Task: estimate the PBEsol ΔSCF on r²SCAN+rVV10 geometries result for a C atom (bonded to 3 H and N; one of 2 alike) of intact adsorbed 1,3-dimethylimidazol-2-ylidene on Ru(0001) with one fcc-bound H atom per top-layer Ru atom (adsorbate coverage of 0.99 per nm²) (remark: its lab check passed, but had no case like this; at best metastable, as a reacted form is lower; the hole is probably overscreened in this small cell).
Answer: C 1s core-electron binding energy (CEBE) from EF on a scale anchored to one measured line 286.12 eV

Q: What does HSE06 on r²SCAN geometries give for one extra Mg atom in amorphous SiC:H containing 42% H (in charge state 0, mean value across supercells) (remark: not checked against measurements; the glass is a bond-switching model)?
A: The barrier to diffuse 10 Å from its lowest-energy site is 2.49 eV.

Q: What does HISS give for an O vacancy near the interface of HfO₂/SiO₂ on the Si(001) substrate (0.1 Å into the amorphous HfO2 from interface 2, the first interface of SiO2 with HfO2, total charge +1, reaction: H in the O vacancy → the vacancy + H on a nearby anion) (remark: one path at one site in one model; not checked against measurements)?
A: The barrier for the forward reaction is 2.08 eV.

Task: estimate the rev-vdW-DF2 result for one Pb atom on defect-free freestanding single-layer 1H-NbS₂ (relaxed adsorption geometry).
Answer: Bader charge of Pb 0.99 e, m_Hirshfeld(Pb) 0.00 μB, total magnetization 0 μB, shortest Pb-S distance 2.70 angstrom and shortest Pb-Nb distance 3.39 angstrom

Task: estimate the r²SCAN+rVV10 result for an unsupported (010) thin film of brookite-phase TiO₂ with 5 cation layers (9.2 x 5.4 x 5.1 Å reference cell for hkl, uncovered surfaces) (remark: this method missed its lab check).
Answer: deviation of the cation interplanar spacing d_1,2 from its bulk value (planes indexed from the surface, averaged over the two film surfaces) -1.0 % and deviation of the cation interplanar spacing d_2,3 from its bulk value (planes indexed from the surface, averaged over the two film surfaces) 0.0 %

Task: estimate the r²SCAN result for interstitial Ag (Agᵢ) in c-silicon (minimum-energy geometry along the jump path) (remark: this method missed its lab check).
Answer: relaxation volume for q = +1, EF at the VBM 14.2 Å3 and relaxation volume in charge state +1 with the Fermi level at the conduction band minimum 11.4 Å3

Q: What does PBEsol ΔSCF on r²SCAN+rVV10 geometries give for an F atom (bonded to W, and to Ru of the surface) of intact adsorbed WF6 on bare RuAl(110) surface (adsorbate coverage of 1.00 per nm²) (remark: not checked against measurements; partly dissociated, with a bond stretched by over 18%; at best metastable, as a reacted form is lower)?
A: The F 1s binding energy shift relative to F bonded to W in gas-phase WF₆ (work function of the adsorbate-free surface added) is -3.89 eV.

Q: What does transition-state theory on HSE06-D3(BJ)//r²SCAN+rVV10 give for the reaction Ge-H* + SiH2Cl2 → Ge-SiH2Cl* + HCl on dimerized Ge(100)-(2×1) surface saturated with one H atom per dimer atom (at a gas pressure of 10 Pa, in a 1.28 nm² simulation cell) (remark: r2SCAN+rVV10 missed its lab check on sticking probabilities; with estimated vibrations)?
A: The log10(r_net / s⁻¹) per site at 150 °C, competing reactions neglected is -14.4, the log10(r_net / s⁻¹) per site at 250 °C, competing reactions neglected is -11.5, the log10(r_net / s⁻¹) per site at 350 °C, competing reactions neglected is -9.5 and the log10(r_net / s⁻¹) per site at 450 °C, competing reactions neglected is -8.1.